Computed values

With DFT-PBEsol, we obtain for MgV2S5O in Cm (remark: doubtful: the cell and its end members may not have kept one structure) a mixing energy relative to MgV2O6 and MgV2S6 in the C2/m structure of 42.23 meV per atom.